DFT results

Compound  System  Functional  Remark  Ground-state q_Bader(Al) [e]  QTAIM charge of Al in the presence of the core hole, including the hole's charge [e]
amorphous Al2O3 with 7.2 F per nm²  surface Al atom (bonded to F and 3 O, and to N of the adsorbate; 1.5 Å below the adsorbate-free surface's top heavy atom) beside intact adsorbed SiH3(NiPr2), coverage 0.90 per nm²  r²SCAN on r²SCAN+rVV10 geometries  one small patch, and a learned potential made the glass; the surface is metastable, as it has a lower form; a bond of the surface opens  2.50  2.86